r2SCAN on HSE06 geometries predicts that F on O's site next to a vacancy of Al in α-Al2O3 (space group R-3c) (charge 0, spin 1, about C1 symmetry, nucleus: Al with 6 O at 1.82 to 1.98 Å, 1.93 Å from the atom with the most spin) (remark: the isotropic part lacks core polarization) has an isotropic component of the aluminum-27 hyperfine interaction of -10.8 MHz and a ²⁷Al anisotropic hyperfine constant b (A∥ = a + 2b) of 0.55 MHz.
PBEsol on HSE06 geometries gives a P substitutional on Al (PAl) in w-AlN (charge +1, spin 1/2, about Cs symmetry, nucleus: Al with 4 N at 1.86 to 1.93 Å, 3.15 Å from the atom with the most spin, mean of 2 alike) (remark: this charge is never the stable one; the isotropic part lacks core polarization) an isotropic component of the aluminum-27 hyperfine interaction of 31.4 MHz and a ²⁷Al anisotropic hyperfine constant b (A∥ = a + 2b) of 1.90 MHz.